At the r²SCAN + one-dimensional multiphonon theory with HSE06 coupling level, B_{C} in 3C-SiC (spin magnetic moments of 1 and 0 μB in charge states 0 and -1, respectively) (remark: from an extrapolated curve; near or past the s-wave limit, so it only shows fast capture; such values missed their lab check badly, and real capture can be far faster) shows a hole capture cross-section σp at 300 K via direct multiphonon emission, defect charge q = -1 before capture of 2.3e-13 cm².